| Crystal | Symmetry | Functional | Remark | Result |
|---|---|---|---|---|
| ordered Ba3Mo0.5W0.5O6 | R-3 | r2SCAN meta-GGA | doubtful | directional harmonic mean hole mass ⟨1/mh*⟩⁻¹ 4.031 m_0 |
| ordered MgCuAs0.25P0.75 | I4mm | rMS-RPBEl | doubtful: the gap is so narrow that the bands may be inverted | directional harmonic mean hole mass ⟨1/mh*⟩⁻¹ 0.107 m_0 |
| Au2 Ba1 Se1 Si1 Te3 | P1 | r2SCAN+D3(BJ)-ATM | - | directional harmonic mean hole mass ⟨1/mh*⟩⁻¹ 0.468 m_0 |
| Cd1 O6 Pb1 Y2 | R3 | DFT (PBEsol) | doubtful | directional harmonic mean hole mass ⟨1/mh*⟩⁻¹ 2.219 m_0 |
| Al2 N3 Sc1 | I-4m2 | r2SCAN meta-GGA | doubtful | directional harmonic mean hole mass ⟨1/mh*⟩⁻¹ 1.770 m_0 |
| Ag1 Sc1 Se2 | P2/m | vdW-DF2 | - | directional harmonic mean hole mass ⟨1/mh*⟩⁻¹ 0.306 m_0 |
| O5 Pb1 Ti2 | Pmmn | DFT (PBEsol) | - | directional harmonic mean hole mass ⟨1/mh*⟩⁻¹ 1.621 m_0; G_Hill 35.46 GPa; Young's modulus (Voigt–Reuss–Hill average) 87.21 GPa; isotropic Poisson ratio (VRH) 0.230; longitudinal sound speed in the polycrystalline material 4.176 km s⁻¹ |
| La3 O8 Y1 | Cm | vdW-DF-cx | - | directional harmonic mean hole mass ⟨1/mh*⟩⁻¹ 1.471 m_0 |
| ordered Mg0.2Cd0.8S0.2Se0.8 | Imm2 | DFT (PBEsol) | - | directional harmonic mean hole mass ⟨1/mh*⟩⁻¹ 0.250 m_0; G_Hill 15.75 GPa; Young's modulus (Voigt–Reuss–Hill average) 42.98 GPa; isotropic Poisson ratio (VRH) 0.364; longitudinal sound speed in the polycrystalline material 3.816 km s⁻¹ |
| ordered Mg2In0.5Ga0.5PN4 | Pm | mBEEF | doubtful | directional harmonic mean hole mass ⟨1/mh*⟩⁻¹ 1.755 m_0 |
| Pd1 Pt3 S4 | Fmmm | mBJ | - | directional harmonic mean hole mass ⟨1/mh*⟩⁻¹ 0.621 m_0 |
| K1 Na2 O4 P1 | I-42m | HLE17 | doubtful | directional harmonic mean hole mass ⟨1/mh*⟩⁻¹ 5.656 m_0 |
| Pb2CdSSe2 | Imm2 | vdW-DF3-opt2 | doubtful | directional harmonic mean hole mass ⟨1/mh*⟩⁻¹ 0.265 m_0 |
| InPCl6 | P312 | BEEF-vdW | - | directional harmonic mean hole mass ⟨1/mh*⟩⁻¹ 3.411 m_0 |
| MgCd2S3 | P3m1 | DFT (PBEsol) | - | directional harmonic mean hole mass ⟨1/mh*⟩⁻¹ 0.395 m_0 |
| Br2 Cd3 Cl1 Sb1 | Pm | PBEsol+D3(BJ) | - | directional harmonic mean hole mass ⟨1/mh*⟩⁻¹ 0.188 m_0 |
| As1 Ca2 N8 P3 | P1 | r2SCAN+D4 | doubtful | directional harmonic mean hole mass ⟨1/mh*⟩⁻¹ 1.305 m_0 |
| Ga2 S1 Se2 | Cm | TM | doubtful: the cell isn't fully relaxed | directional harmonic mean hole mass ⟨1/mh*⟩⁻¹ 0.797 m_0 |
| Li1 Sb1 Te2 | R-3m | r2SCAN meta-GGA | - | directional harmonic mean hole mass ⟨1/mh*⟩⁻¹ 0.515 m_0 |
| Ge1 In2 O7 Si1 | P21 | DFT (PBEsol) | doubtful | directional harmonic mean hole mass ⟨1/mh*⟩⁻¹ 1.769 m_0 |
| C2 Si1 Ti1 | Pmc21 | r2SCAN meta-GGA | - | directional harmonic mean hole mass ⟨1/mh*⟩⁻¹ 0.535 m_0 |
| K1 Li2 Sb1 | Fm-3m | DFT (PBEsol) | - | directional harmonic mean hole mass ⟨1/mh*⟩⁻¹ 0.231 m_0; G_Hill 17.17 GPa; Young's modulus (Voigt–Reuss–Hill average) 42.46 GPa; c11 59.15 GPa; c12 10.68 GPa |
| F4 O4 P3 Sb1 | P1 | r2SCAN+D3(BJ) | doubtful | directional harmonic mean hole mass ⟨1/mh*⟩⁻¹ 2.089 m_0 |
| Hf1 K2 O6 Te1 | Fm-3m | r2SCAN-L | doubtful | directional harmonic mean hole mass ⟨1/mh*⟩⁻¹ 1.486 m_0 |